DFT results

[HSE06 on r²SCAN+rVV10 geometries] 5-layer stack of BN in Ab Bc Cb Bc Cb stacking, atomic planes listed from the bottom, A/B/C for anions and a/b/c for cations (remark: not checked against measurements): valence band maximum relative to the vacuum above (at K) = -6.510 eV, share of the valence band maximum on layer 1 from the bottom = 100 %, share of the valence band maximum on layer 2 from the bottom = 0.00 %, share of the valence band maximum on layer 3 from the bottom = 0.00 %, share of the valence band maximum on layer 4 from the bottom = 0.00 %, share of the valence band maximum on layer 5 from the bottom = 0.00 %
[r²SCAN+rVV10] a 3-layer stack of WSe2 in AbA BaB AbA stacking, sites lettered from the bottom, anions in capitals (remark: not checked against measurements): valence band maximum relative to the vacuum above (at Γ) = -5.126 eV, share of the valence band maximum on layer 1 from the bottom = 21 %, share of the valence band maximum on layer 2 from the bottom = 58 %, share of the valence band maximum on layer 3 from the bottom = 21 %, conduction band minimum relative to the vacuum above (at 0.53 of the way from Γ to K) = -3.791 eV, share of the conduction band minimum on layer 1 from the bottom = 25 %
[rev-vdW-DF2] vdW stack of 5 MoSe2 monolayers ordered AbA/BcB/AbA/BcB/AbA from the bottom up, atomic planes listed from the bottom, A/B/C for anions and a/b/c for cations (remark: not checked against measurements): valence band maximum relative to the vacuum above = -5.191 eV, conduction band minimum relative to the vacuum above = -4.282 eV
[rev-vdW-DF2] a 3-layer stack of MoSi2N4 in AbBcBbA CaAbAaC AbBcBbA stacking, sites lettered from the bottom, anions in capitals (remark: not checked against measurements): valence band maximum relative to the vacuum above = -5.411 eV, conduction band minimum relative to the vacuum above = -3.831 eV
[rev-vdW-DF2 with spin-orbit coupling] bilayer of α-In2Se3 (fourfold side up) on α-In2Se3 (fourfold side down) in AbBcA CaBbC stacking, atomic planes listed from the bottom, A/B/C for anions and a/b/c for cations (remark: not checked against measurements): valence band maximum relative to the vacuum above (at Γ) = -5.223 eV, share of the valence band maximum on layer 1 from the bottom = 50 %, share of the valence band maximum on layer 2 from the bottom = 50 %, conduction band minimum relative to the vacuum above (at Γ) = -4.758 eV, share of the conduction band minimum on layer 1 from the bottom = 50 %, share of the conduction band minimum on layer 2 from the bottom = 50 %
[r²SCAN+rVV10] parallel-stacked bilayer H-MoTe2 (AbA BcB), out-of-plane pressure of 1 GPa, stacking labeled bottom to top, anions in uppercase (remark: not checked against measurements): valence band maximum relative to the vacuum above (at Γ) = -5.005 eV, share of the valence band maximum on layer 1 from the bottom = 47 %, share of the valence band maximum on layer 2 from the bottom = 53 %, conduction band minimum relative to the vacuum above (at K) = -3.971 eV, share of the conduction band minimum on layer 1 from the bottom = 100 %, share of the conduction band minimum on layer 2 from the bottom = 0.00 %
[HSE06 on r²SCAN+rVV10 geometries] AbA CaC AbA CaC AbA-stacked 5-layer WS2, atomic planes listed from the bottom, A/B/C for anions and a/b/c for cations (remark: not checked against measurements): valence band maximum relative to the vacuum above (at Γ) = -5.546 eV, share of the valence band maximum on layer 1 from the bottom = 6 %, share of the valence band maximum on layer 2 from the bottom = 25 %, share of the valence band maximum on layer 3 from the bottom = 40 %, share of the valence band maximum on layer 4 from the bottom = 25 %, share of the valence band maximum on layer 5 from the bottom = 6 %
[rev-vdW-DF2 with spin-orbit coupling] a 5-layer stack of MoS2 in AbA CaC AbA CaC AcA stacking, sites lettered from the bottom, anions in capitals (remark: not checked against measurements): valence band maximum relative to the vacuum above (at Γ) = -5.494 eV, share of the valence band maximum on layer 1 from the bottom = 6 %, share of the valence band maximum on layer 2 from the bottom = 28 %, share of the valence band maximum on layer 3 from the bottom = 42 %, share of the valence band maximum on layer 4 from the bottom = 21 %, share of the valence band maximum on layer 5 from the bottom = 3 %
[DFT-r2SCAN] α-In2Se3-structured In2S3 single layer, biaxially strained by -2%, initialized in a polar state and then relaxed, six-coordinate metal layer above the four-coordinate one (remark: not checked against measurements; another form is lower than the polar one): valence band maximum relative to the vacuum above = -7.309 eV, conduction band minimum relative to the vacuum above = -5.635 eV
[r²SCAN+rVV10] single layer of SnS-type GeS, under +1% biaxial strain, relaxed from a polar initial structure (remark: not checked against measurements): valence band maximum relative to the vacuum above (at Γ) = -5.358 eV, conduction band minimum relative to the vacuum above (at 0.77 of the way from Γ to Y) = -3.322 eV
[HSE06 on r²SCAN+rVV10 geometries] 4-layer stack of InSe in AbbA BccB CbbC AccA stacking, atomic planes listed from the bottom, A/B/C for anions and a/b/c for cations (remark: not checked against measurements): valence band maximum relative to the vacuum above (at 0.11 of the way from Γ to K) = -5.943 eV, share of the valence band maximum on layer 1 from the bottom = 15 %, share of the valence band maximum on layer 2 from the bottom = 35 %, share of the valence band maximum on layer 3 from the bottom = 35 %, share of the valence band maximum on layer 4 from the bottom = 15 %, conduction band minimum relative to the vacuum above (at Γ) = -4.425 eV
[HSE06 on r²SCAN+rVV10 geometries] AbA-BcB-stacked bilayer of Janus WSSe (S-W-Se, bottom to top) on WSe2, stacking written from the bottom layer up, anion sites capitalized, lattice mismatch fully accommodated by strain (remark: not checked against measurements): valence band maximum relative to the vacuum above (at K) = -4.807 eV, share of the valence band maximum on layer 1 from the bottom = 100 %, share of the valence band maximum on layer 2 from the bottom = 0.00 %, conduction band minimum relative to the vacuum above (at K) = -3.454 eV, share of the conduction band minimum on layer 1 from the bottom = 0.00 %, share of the conduction band minimum on layer 2 from the bottom = 100 %
[rev-vdW-DF2] a bilayer of H-WSTe (S-W-Te from the bottom) on MoSe2 in AbA CaC stacking, sites lettered from the bottom, anions in capitals, strained to a common lattice (remark: not checked against measurements): valence band maximum relative to the vacuum above = -3.854 eV, conduction band minimum relative to the vacuum above = -3.277 eV
[DFT (LDA)] stack of α-In2Se3-type Ga2Se3 (fourfold side up), α-In2Se3-type Ga2Se3 (fourfold side down) and α-In2Se3-type Ga2Se3 (fourfold side down) (bottom to top) in AcBbA BaAcB AbBcA stacking, atomic planes listed from the bottom, A/B/C for anions and a/b/c for cations (remark: not checked against measurements; rough, as the gap is nearly or fully closed): valence band maximum relative to the vacuum above = -6.173 eV, conduction band minimum relative to the vacuum above = -6.174 eV
[rev-vdW-DF2] MoS2/WS2/WS2 trilayer with AbA CaC AbA stacking (bottom to top), stacking written from the bottom layer up, anion sites capitalized, lattice mismatch fully accommodated by strain (remark: not checked against measurements): valence band maximum relative to the vacuum above = -5.483 eV, conduction band minimum relative to the vacuum above = -4.399 eV
[r²SCAN+rVV10] 1L-PtSe2 on polar 1L-CuInP2Se6, √3×√3/1×1 supercell, twist angle 30°, polar layer strained to match, its polarization pointing toward PtSe2, which is on its Cu side (remark: not checked against measurements): valence band maximum relative to the vacuum above (at Γ in the supercell's folded zone) = -5.843 eV, share of the valence band maximum on layer 1 from the bottom = 96 %, share of the valence band maximum on layer 2 from the bottom = 4 %, conduction band minimum relative to the vacuum above (at 0.71 of the way from Γ to K in the supercell's folded zone) = -4.385 eV, share of the conduction band minimum on layer 1 from the bottom = 6 %, share of the conduction band minimum on layer 2 from the bottom = 94 %